Calculated properties

compound	system	theory	remark	result
CH2CC(ads) → CHCC(ads) + H(ads) on Al/Cu-terminated η2-CuAl(001) in the b < c < a axis setting	-	harmonic transition-state theory on optB88-vdW//rev-vdW-DF2	the same calculation in rev-vdW-DF2 missed its lab check on barriers	log10 of the forward rate constant in s⁻¹ (200 °C) 2.2; log10 of the forward rate constant in s⁻¹ (300 °C) 4.2; log10 of the forward rate constant in s⁻¹ (400 °C) 5.6; log10 of the backward rate constant in s⁻¹ (300 °C, per site at unit coverages) 6.7
the reaction NbI5* → NbI4* + I* on Si-terminated NbSi2(10-12) precovered with 3.3 N(CH3)2 per nm²	1.53 nm² cell	harmonic transition-state theory on r²SCAN+rVV10//rev-vdW-DF2	the same calculation in rev-vdW-DF2 missed its lab check on clean surfaces' barriers; the barrier may be too high, as the path starts above the reactants' lowest state; the saddle has no imaginary mode on a rigid slab; the surface itself rearranges; the layer rearranges into a higher form than its reference, and a lower one may exist; the search may have missed a lower arrangement of the layer; may be too fast, as any rise to the separated fragments isn't counted	log10 of the forward rate constant in s⁻¹ (200 °C) 3.5; log10 of the forward rate constant in s⁻¹ (300 °C) 5.0; log10 of the forward rate constant in s⁻¹ (400 °C) 6.1; log10 of the reaction probability per collision from the gas (300 °C, if the layer doesn't block it) 0.0
Ir(acac)(CO)2* → Ir(CO)2* + acac* (acac = acetylacetonate) on Ir(111) with a preadsorbed CH3 layer of 6.2 per nm²	1.61 nm² cell, acac: acetylacetonate	harmonic transition-state theory on RPBE//rev-vdW-DF2	DFT didn't follow the whole path; may be too fast, as any rise to the separated fragments isn't counted; the reactant is unbound in this method, so this means little	log10 of the forward rate constant in s⁻¹ (200 °C) -17.9; log10 of the forward rate constant in s⁻¹ (300 °C) -12.5; log10 of the forward rate constant in s⁻¹ (400 °C) -8.7
NH3* → NH2* + H* on Mo(321) precovered with 7.2 Br/nm²	lateral cell area: 1.11 nm²	harmonic transition-state theory on RPBE//rev-vdW-DF2	-	log10 of the forward rate constant in s⁻¹ (200 °C) 3.7; log10 of the forward rate constant in s⁻¹ (300 °C) 5.3; log10 of the forward rate constant in s⁻¹ (400 °C) 6.4; log10 of the backward rate constant in s⁻¹ (300 °C, per site at unit coverages) -2.0
reaction Ru(PhEt)(chd)* → Ru(chd)* + PhEt* on Ru(10-15) precovered with 5.9 NH per nm²	1.69 nm² cell, PhEt: ethylbenzene, chd: 1,3-cyclohexadiene	harmonic transition-state theory on r²SCAN+rVV10//rev-vdW-DF2	the same calculation in rev-vdW-DF2 missed its lab check on clean surfaces' barriers; a bond is so stretched that an adsorbate may be little more than its pieces; the layer rearranges into a higher form than its reference, and a lower one may exist; an adsorbate's ring lies on the surface, and has nearly left its metal; it may split as it lands; the search may have missed a lower arrangement of the layer; may be too fast, as any rise to the separated fragments isn't counted	log10 of the forward rate constant in s⁻¹ (200 °C) 7.9; log10 of the forward rate constant in s⁻¹ (300 °C) 8.8; log10 of the forward rate constant in s⁻¹ (400 °C) 9.4
Rh(CH3)(PF3)2* dissociation into Rh(PF3)2* and CH3* on Rh(100)	-	harmonic transition-state theory on RPBE//rev-vdW-DF2	a bond is so stretched that an adsorbate may be little more than its pieces; the barrier may be far too high, as the path may not begin at the reactant's lowest pose	log10 of the forward rate constant in s⁻¹ (200 °C) 9.7; log10 of the forward rate constant in s⁻¹ (300 °C) 10.3; log10 of the forward rate constant in s⁻¹ (400 °C) 10.6
reaction C2H2* → 2 CH* on Sc/Si-terminated ScSi(010) (axes c < a < b)	-	harmonic transition-state theory on optB88-vdW//rev-vdW-DF2	the same calculation in rev-vdW-DF2 missed its lab check on barriers	log10 of the forward rate constant in s⁻¹ (200 °C) 0.8; log10 of the forward rate constant in s⁻¹ (300 °C) 3.1; log10 of the forward rate constant in s⁻¹ (400 °C) 4.7; log10 of the backward rate constant in s⁻¹ (300 °C, per site at unit coverages) 3.1; log10 of the reaction probability per collision from the gas (300 °C) 0.0
reaction SiCl4* → SiCl3* + Cl* on Si-terminated CoSi2(111) precovered with 6.3 CH2CHCH2 per nm²	lateral cell area: 1.12 nm²	harmonic transition-state theory on rev-vdW-DF2	this method missed its lab check on clean surfaces' barriers; the surface itself rearranges; the barrier may be too high, as the path starts above the reactants' lowest state; the layer rearranges into a higher form than its reference, and a lower one may exist; the search may have missed a lower arrangement of the layer; the barrier may be too low, as DFT didn't follow the whole path; may be too fast, as any rise to the separated fragments isn't counted	log10 of the forward rate constant in s⁻¹ (200 °C) -12.4; log10 of the forward rate constant in s⁻¹ (300 °C) -8.0; log10 of the forward rate constant in s⁻¹ (400 °C) -4.9
Si2Cl6* → 2 SiCl3* step on the Ni/Si-terminated NiSi(111) surface at a precoverage of 6.9 CO per nm²	lateral cell area: 1.16 nm²	harmonic transition-state theory on r²SCAN+rVV10//rev-vdW-DF2	the same calculation in rev-vdW-DF2 missed its lab check on clean surfaces' barriers; the surface itself rearranges; only an estimate, as no saddle converged; may be too fast, as any rise to the separated fragments isn't counted	log10 of the forward rate constant in s⁻¹ (200 °C) -14.8; log10 of the forward rate constant in s⁻¹ (300 °C) -10.1; log10 of the forward rate constant in s⁻¹ (400 °C) -6.8; log10 of the reaction probability per collision from the gas (300 °C, if the layer doesn't block it) -22.0
bond-breaking step that turns adsorbed Al(C2H5)2F into adsorbed Al(C2H5)2 plus fluorine adatom on Al/Ru-terminated RuAl(110)	-	harmonic transition-state theory on rev-vdW-DF2	this method missed its lab check on barriers	log10 of the forward rate constant in s⁻¹ (200 °C) 7.7; log10 of the forward rate constant in s⁻¹ (300 °C) 8.9; log10 of the forward rate constant in s⁻¹ (400 °C) 9.5; log10 of the backward rate constant in s⁻¹ (300 °C, per site at unit coverages) 13.0; log10 of the reaction probability per collision from the gas (300 °C) 0.0
elementary step SiCl3N(CH3)2* + * → SiCl2N(CH3)2* + Cl* on Mo5Si3(110) with Si termination	-	harmonic transition-state theory on r²SCAN+rVV10//rev-vdW-DF2	the same calculation in rev-vdW-DF2 missed its lab check on barriers; the saddle is mainly another motion than the bond's breaking	log10 of the forward rate constant in s⁻¹ (200 °C) 6.3; log10 of the forward rate constant in s⁻¹ (300 °C) 7.2; log10 of the forward rate constant in s⁻¹ (400 °C) 7.9; log10 of the backward rate constant in s⁻¹ (300 °C, per site at unit coverages) -5.0; log10 of the reaction probability per collision from the gas (300 °C) -5.3
reaction Ni(CH2CHCH2)(Cp)* + H* → Ni(Cp)* + CH3CHCH2* on Ni(111)	-	harmonic transition-state theory on r²SCAN+rVV10//rev-vdW-DF2	the same calculation in rev-vdW-DF2 missed its lab check on barriers; the program warned about an electronic state; the path may rise further; only an estimate, as no saddle converged	log10 of the forward rate constant in s⁻¹ (200 °C, per site at unit coverages) 2.5; log10 of the forward rate constant in s⁻¹ (300 °C, per site at unit coverages) 4.2; log10 of the forward rate constant in s⁻¹ (400 °C, per site at unit coverages) 5.5; log10 of the backward rate constant in s⁻¹ (300 °C, per site at unit coverages) -7.0
dissociation of adsorbed Al(N(CH3)2)3Br into adsorbed Al(N(CH3)2)3 and adsorbed Br on Al-terminated D0₂₃-ZrAl3(110)	-	harmonic transition-state theory on optB88-vdW//rev-vdW-DF2	the same calculation in rev-vdW-DF2 missed its lab check on barriers	log10 of the forward rate constant in s⁻¹ (200 °C) 7.1; log10 of the forward rate constant in s⁻¹ (300 °C) 8.3; log10 of the forward rate constant in s⁻¹ (400 °C) 9.1; log10 of the backward rate constant in s⁻¹ (300 °C, per site at unit coverages) 2.8
bond-breaking step that turns adsorbed CH3N into adsorbed CH2N plus hydrogen adatom on Si/Ti-terminated Ti5Si3(0001)	-	harmonic transition-state theory on optB88-vdW//rev-vdW-DF2	the same calculation in rev-vdW-DF2 missed its lab check on barriers; the program warned about an electronic state	log10 of the forward rate constant in s⁻¹ (200 °C) 5.0; log10 of the forward rate constant in s⁻¹ (300 °C) 6.3; log10 of the forward rate constant in s⁻¹ (400 °C) 7.3; log10 of the backward rate constant in s⁻¹ (300 °C, per site at unit coverages) -0.1
Co(CH2CHCH2)(CO)3* → Co(CH2CHCH)(CO)3* + H* on Co/Si-terminated CoSi(100) with 5.1 preadsorbed CH3 per nm²	lateral cell area: 1.56 nm²	harmonic transition-state theory on RPBE//rev-vdW-DF2	may be too fast, as any rise to the separated fragments isn't counted; the reactant is unbound in this method, so this means little	log10 of the forward rate constant in s⁻¹ (200 °C) 7.0; log10 of the forward rate constant in s⁻¹ (300 °C) 8.1; log10 of the forward rate constant in s⁻¹ (400 °C) 8.8
the reaction Ni(dmap)2* → Ni(CH3N(CH3)CH2C(CH3)O)(dmap)* + H* on Al-terminated NiAl(100)	dmap: 1-dimethylamino-2-propoxide	harmonic transition-state theory on RPBE//rev-vdW-DF2	a bond is so stretched that an adsorbate may be little more than its pieces; the barrier may be too low, as DFT didn't follow the whole path	log10 of the forward rate constant in s⁻¹ (200 °C) 1.5; log10 of the forward rate constant in s⁻¹ (300 °C) 3.5; log10 of the forward rate constant in s⁻¹ (400 °C) 5.0
MoO(HCl)(NH)* → MoO(NH)* + HCl* on the Mo/N-terminated β-Mo2N(001) surface	-	harmonic transition-state theory on optB88-vdW//rev-vdW-DF2	the same calculation in rev-vdW-DF2 missed its lab check on barriers; the program warned about an electronic state; no saddle was found on the path	log10 of the forward rate constant in s⁻¹ (200 °C) 11.2; log10 of the forward rate constant in s⁻¹ (300 °C) 11.9; log10 of the forward rate constant in s⁻¹ (400 °C) 12.4; log10 of the backward rate constant in s⁻¹ (300 °C, per site at unit coverages) 10.5
the reaction Al(CH2CHCH2)(CH3)* → Al(CH2CHCH2)* + CH3* on Al-terminated Ni2Al3(10-11)	-	harmonic transition-state theory on r²SCAN+rVV10//rev-vdW-DF2	the same calculation in rev-vdW-DF2 missed its lab check on barriers; the barrier may be too low, as DFT didn't follow the whole path	log10 of the forward rate constant in s⁻¹ (200 °C) 3.2; log10 of the forward rate constant in s⁻¹ (300 °C) 4.8; log10 of the forward rate constant in s⁻¹ (400 °C) 5.8; log10 of the backward rate constant in s⁻¹ (300 °C, per site at unit coverages) 3.5
SiHCl3* → SiHCl2* + Cl* elementary reaction on Si-terminated PtSi ((011) facet, axes b < a < c) with an Si precoverage of 15.8 per nm²	lateral cell area: 1.58 nm²	harmonic transition-state theory on r²SCAN+rVV10//rev-vdW-DF2	the same calculation in rev-vdW-DF2 missed its lab check on clean surfaces' barriers; the search may have missed a lower arrangement of the layer; the saddle is mainly another motion than the bond's breaking	log10 of the forward rate constant in s⁻¹ (200 °C) 5.9; log10 of the forward rate constant in s⁻¹ (300 °C) 7.0; log10 of the forward rate constant in s⁻¹ (400 °C) 7.8; log10 of the reaction probability per collision from the gas (300 °C) -5.4
the reaction cyclo[CH(CH3)CH2CH2CH2CH2]* → cyclo[C(CH3)CH2CH2CH2CH2]* + H* on Hf/N-terminated HfN(100)	-	harmonic transition-state theory on r²SCAN+rVV10//rev-vdW-DF2	the same calculation in rev-vdW-DF2 missed its lab check on barriers	log10 of the forward rate constant in s⁻¹ (200 °C) -1.9; log10 of the forward rate constant in s⁻¹ (300 °C) 0.5; log10 of the forward rate constant in s⁻¹ (400 °C) 2.2; log10 of the backward rate constant in s⁻¹ (300 °C, per site at unit coverages) -4.4; log10 of the reaction probability per collision from the gas (300 °C) -9.9
reaction Cu(Me-amd)* → Cu(CH3NC(CH3)NCH2)* + H* on Al-terminated θ-CuAl2(001) precovered with 2.7 CH3CH(CH2)CH3 per nm²	1.46 nm² cell, Me-amd: N,N'-dimethylacetamidinate	harmonic transition-state theory on optB88-vdW//rev-vdW-DF2	the same calculation in rev-vdW-DF2 missed its lab check on clean surfaces' barriers; the surface itself rearranges; the layer rearranges into a higher form than its reference, and a lower one may exist; the search may have missed a lower arrangement of the layer; may be too fast, as any rise to the separated fragments isn't counted	log10 of the forward rate constant in s⁻¹ (200 °C) 4.3; log10 of the forward rate constant in s⁻¹ (300 °C) 5.7; log10 of the forward rate constant in s⁻¹ (400 °C) 6.6; log10 of the reaction probability per collision from the gas (300 °C, if the layer doesn't block it) 0.0
reaction Si2Cl6* → 2 SiCl3* on Si-terminated C54-TiSi2(111) precovered with 5.1 I per nm²	lateral cell area: 1.36 nm²	harmonic transition-state theory on rev-vdW-DF2	this method missed its lab check on clean surfaces' barriers; the surface itself rearranges; the barrier may be too low, as DFT didn't follow the whole path; may be too fast, as any rise to the separated fragments isn't counted	log10 of the forward rate constant in s⁻¹ (200 °C) -9.5; log10 of the forward rate constant in s⁻¹ (300 °C) -5.5; log10 of the forward rate constant in s⁻¹ (400 °C) -2.8; log10 of the reaction probability per collision from the gas (300 °C, if the layer doesn't block it) -18.6
the reaction SiBr4* → SiBr3* + Br* on Mo/Si-terminated tetragonal MoSi2(110)	-	harmonic transition-state theory on r²SCAN+rVV10//rev-vdW-DF2	the same calculation in rev-vdW-DF2 missed its lab check on barriers; the barrier may be too low, as DFT didn't follow the whole path	log10 of the forward rate constant in s⁻¹ (200 °C) 8.9; log10 of the forward rate constant in s⁻¹ (300 °C) 9.5; log10 of the forward rate constant in s⁻¹ (400 °C) 9.9; log10 of the backward rate constant in s⁻¹ (300 °C, per site at unit coverages) 3.8; log10 of the reaction probability per collision from the gas (300 °C) 0.0
the reaction Pt(CH2CHCH2)2* + H* → Pt(CH2CHCH2)* + CH3CHCH2* on Pt(111)	-	harmonic transition-state theory on optB88-vdW//rev-vdW-DF2	the same calculation in rev-vdW-DF2 missed its lab check on barriers; the saddle is only one stage's, and another may be higher; DFT didn't follow the whole path	log10 of the forward rate constant in s⁻¹ (200 °C, per site at unit coverages) 2.6; log10 of the forward rate constant in s⁻¹ (300 °C, per site at unit coverages) 4.6; log10 of the forward rate constant in s⁻¹ (400 °C, per site at unit coverages) 6.0; log10 of the backward rate constant in s⁻¹ (300 °C, per site at unit coverages) 3.4